Simulation summary

r²SCAN+rVV10 gives CrKP2Se5S2 [No. 5] a V/N of 26 Å³ per atom. r²SCAN+U gives PuMgAcO6 [No. 149] a per-atom electron population of the occupied Ac(6d) states of 0.9, an occupied Ac 6d band center relative to the valence band maximum of -2.61 eV, a per-atom electron population of the occupied Ac(5f) states of 0.4, an occupied Ac 5f band center relative to the valence band maximum of -1.93 eV, a per-atom electron population of the occupied Pu(6d) states of 1.6 and an occupied Pu 6d band center relative to the valence band maximum of -3.46 eV.